rhombohedral C3 Hf2 N1 Zr2 in R-3m, -1% biaxial strain in the (0001) plane; vdW-DF-C09; density of states within about 0.2 eV of the Fermi energy: 0.154 states/eV per atom
rhombohedral Lu4 O9 Y2 in R3; PBEsol; me*: 0.44 m₀
trigonal Ge1 Si2 in P-3m1; PBE; directionally averaged hole effective mass (harmonic mean): 0.180 m₀
monoclinic Mn1 Ni3 O4 in P2/m, +2% biaxial strain in the (001) plane, other dimensions held; PBEsol; average nearest-neighbour interatomic distance: 2.081 angstrom; shortest O nearest-neighbour distance: 2.081 angstrom; distance from oxygen to the furthest atom in its first coordination sphere: 2.153 angstrom
Bi2 Ge1 Te4, free-standing 2D crystal; r2SCAN (remark: doubtful); ionization energy: 4.8 eV
cubic Ba1 Hf1 O6 Sr1 Zr1 in F-43m; PBEsol; ΔEf: -3.4 eV/atom
TaNbAsP in Cm, -2.4% uniaxial strain along [010]; r2SCAN; E_strained − E_unstrained: 7.092 meV per atom; uniaxial normal stress (compression negative): -5.642 GPa
tetragonal Bi1 O6 Sr2 Ti1 in P4/mmm; vdW-DF2; ΔEf: -2.7 eV/atom
cubic Ca1 F3 Li1 in Pm-3m; LDA (remark: without LO-TO splitting); maximum zone-center phonon frequency (no LO-TO splitting): 633 1/cm
NdOBr in Cmme, +0.75% uniaxial strain along [100]; PBEsol; unit-cell edge length a: 5.614 angstrom; unit-cell parameter b: 5.675 angstrom; c: 7.406 angstrom; density: 6.761 g/cc; average nearest-neighbour interatomic distance: 2.601 angstrom; shortest O nearest-neighbour distance: 2.315 angstrom
orthorhombic Nb1 Si4 Ti2 Zr1 in Pmmm; PBE; density of states within about 0.2 eV of the Fermi energy: 0.589 states/eV per atom
trigonal ordered WSe₁.₇₅Te₀.₂₅ in P3m1, +3% biaxial strain in the (0001) plane, other dimensions held; SevenNet-0+D3(BJ) (machine-learned potential); E_strained − E_unstrained: 25.30 meV per atom; average in-plane stress (tensile positive): 6.103 GPa
tetragonal C1 N1 Ta1 Ti1 in P4/mmm, +5.4% shear strain between [001] and [100]; r2SCAN; density of states within about 0.2 eV of the Fermi energy: 0.333 states/eV per atom; avg. Fermi velocity vF: 8.250 10⁵ m/s; E_strained − E_unstrained: 16.36 meV per atom; shear stress component: 9.477 GPa
In3Al2As2Sb3 in R3m; PET-OMAD-S (machine-learned potential); elastic constant C44: 21.11 GPa
tetragonal ordered Hf₀.₇₅Zr₀.₂₅Se₂ in P-42m; RPBE (remark: doubtful: it includes the strain energy of another functional's geometry); ΔEf: -0.9 eV/atom
orthorhombic V1 Zr1 in Cmmm; PBEsol; volume: 17 A^3/atom
triclinic K2 Li8 Nb1 O10 Ta1 in P1, +1.6% biaxial strain in the (010) plane, other dimensions held; LDA; E_strained − E_unstrained: 2.936 meV per atom; average in-plane stress (tensile positive): 3.270 GPa
orthorhombic ordered Sn₀.₇₅Ge₀.₂₅O₂ in Cmmm, -3% uniaxial strain along [001]; PET-MAD-S 1.6 (machine-learned potential); E_strained − E_unstrained: 12.09 meV per atom; uniaxial normal stress (compression negative): -11.45 GPa
tetragonal K2 O6 W1 Zr1 in P4/mmm; r2SCAN; unit-cell edge length a: 4.034 angstrom; c: 8.187 angstrom; density: 5.600 g/cc; average nearest-neighbour interatomic distance: 2.132 angstrom; shortest K nearest-neighbour distance: 2.824 angstrom; distance from potassium to the furthest atom in its first coordination sphere: 2.924 angstrom
Sc3YGaN5 in R3m; PET-MAD-S 1.6 (machine-learned potential); arithmetic mean of the Voigt and Reuss shear moduli: 115.9 GPa; E_Hill: 288.8 GPa; elastic constant C11: 367.1 GPa; elastic constant C12: 120.7 GPa; elastic constant C13: 83.23 GPa; elastic constant C33: 399.5 GPa
rhombohedral Au4 Ba1 S6 in R-3m; LDA; ΔEf: -0.3 eV/atom
wurtzite CdS, +1.2% uniaxial strain along [0001]; mBJ; calculated bandgap: 2.7 eV; vs measured: unstrained CdS (greenockite, P63mc): band gap = 2.4 eV
hexagonal close-packed Ti; MACE-MPA-0 (machine-learned potential) (remark: without LO-TO splitting); maximum zone-center phonon frequency (no LO-TO splitting): 115 1/cm
tetragonal In4 N1 P2 Sb1 in P-4m2, +6.75% shear strain between [001] and [100]; r2SCAN; E_strained − E_unstrained: 13.05 meV per atom; shear stress component: 2.499 GPa
tetragonal Al1 Co1 Ir1 Ti1 in P4mm, on the lattice of TiCoNiAl; LAK; density of states within about 0.2 eV of the Fermi energy: 0.556 states/eV per atom; avg. Fermi velocity vF: 2.701 10⁵ m/s
trigonal C3 Mo1 Si2 in P3m1; r2SCAN (remark: doubtful: the average over energy may be far from the value at the Fermi level itself, and can even change the other way); density of states within about 0.4 eV of the Fermi energy: 0.316 states/eV per atom
In8P7As in Fmm2; PET-OMAD-S (machine-learned potential); lowest optical phonon frequency at Γ (imaginary shown as negative): 58.11 1/cm
monoclinic N2 O1 Zr2 in P2₁/m, started as P-1; r2SCAN; volume: 13 A^3/atom
TiGe3O8 in Immm; HSE06; calculated bandgap: 3.4 eV
sinoite (Si₂N₂O), +2.4% biaxial strain in the (010) plane; PBEsol (remark: without LO-TO splitting); maximum zone-center phonon frequency (no LO-TO splitting): 1017 1/cm
hexagonal Sr1 Zn2 in P6/mmm, at 3 GPa; r2SCAN (remark: doubtful); density of states within about 0.2 eV of the Fermi energy: 0.676 states/eV per atom
MgZnO2 in R3m, +2.4% biaxial strain in the (0001) plane, other dimensions held; r2SCAN; lowest optical phonon frequency at Γ (imaginary shown as negative): 128.3 1/cm; relative permittivity εr (electronic contribution, averaged over directions): 3.537; isotropically averaged refractive index n(λ → ∞): 1.881; birefringence (ne − no): -0.043